scandium cobalt germanide (ScCo₆Ge₆) [P6/mmm], (0001) slab by r2SCAN meta-GGA => work function 5.0 eV
Bi3TeS2 [P-3m1], (0001) surface by r²SCAN+rVV10 => work function 4.3 eV
HgSb2 [I4122], (100) surface by r²SCAN+rVV10 => work function 4.5 eV
HfCuSiAs [P4/nmm], (113) slab by r2SCAN meta-GGA => work function 4.5 eV
Ti₄SiN₂ [Cmcm], (023) slab by r2SCAN meta-GGA => work function 3.6 eV
neodymium iron germanide (NdFe₂Ge₂) [I4/mmm], (001) slab by r2SCAN meta-GGA => work function 2.3 eV
titanium aluminum antimonide (Ti₅AlSb₂) [I4/mcm], (321) slab by r2SCAN meta-GGA => work function 4.1 eV
Ni₆SiAs [P4/mmm], (001) slab, no spin by r2SCAN meta-GGA => work function 4.3 eV
tantalum zinc nitride (Ta₃Zn₂N) [P4₁32], (310) slab by r2SCAN meta-GGA => work function 4.2 eV
intermetallic Hf₂Hg [I4/mmm], (105) slab by r2SCAN meta-GGA => work function 4.1 eV
intermetallic Nb₇Mo₂ [Immm], (031) slab by r2SCAN meta-GGA => work function 4.5 eV
intermetallic ScHfRh₂ [I4/mmm], (101) slab by r2SCAN meta-GGA => work function 3.3 eV
intermetallic Mn₂FeAl₃ [C2/m], (112̄) slab by r2SCAN meta-GGA => work function 4.6 eV
yttrium zinc silicide (Y₃Zn₄Si₄) [Immm], (110) slab by r2SCAN meta-GGA => work function 3.9 eV
intermetallic Zr₂RhAl₃ [R3̄m], (123̄2) slab by r2SCAN meta-GGA => work function 3.9 eV
NaAu4In2 [I4/mcm], (310) surface by r2SCAN meta-GGA => work function 4.1 eV
gadolinium palladium silicide (GdPdSi₃) [P2/m], (111) slab by r²SCAN+rVV10 => work function 4.2 eV
intermetallic Sc₂RuZn₃ [P6₃/mmc], (112̄2) slab by r2SCAN meta-GGA => work function 3.8 eV
scandium zirconium nitride (Sc₆Zr₂N) [C2/c], (100) slab by r2SCAN meta-GGA => work function 4.0 eV
scandium rhodium germanide (Sc₂Rh₃Ge₅) [C2/c], (021) slab by r2SCAN meta-GGA => work function 3.8 eV
manganese copper antimonide (MnCuSb₂) [P3̄m1], (101̄0) slab by r2SCAN meta-GGA => work function 4.6 eV
Zr2Be2Tl [P4/mbm], (201) surface by r2SCAN meta-GGA => work function 4.0 eV
3R-CaGe2 [R-3m], (10-11) surface by r²SCAN+rVV10 => work function 4.1 eV
La3HgO2 [Immm], (013) surface by r2SCAN meta-GGA => work function 2.6 eV
ZrTi2Ni [Cmcm], (110) surface, no spin by r2SCAN meta-GGA => work function 3.6 eV
intermetallic Fe₂Ni₃ [I4/mmm], (105) slab by r2SCAN meta-GGA => work function 4.9 eV
InSbTe₄ [C2/m], (310) slab by r²SCAN+rVV10 => work function 4.9 eV
CeCr₂Si₂C [P4/mmm], (001) slab by r2SCAN meta-GGA => work function 2.4 eV
Zr5Sn3B [P63/mcm], (0001) surface by r2SCAN meta-GGA => work function 3.4 eV
zirconium sulfide (Zr₃S₄) [Cmmm], (201) slab by r2SCAN meta-GGA => work function 3.6 eV
NbMo3 [Fm-3m], (311) surface by r²SCAN+rVV10 => work function 3.9 eV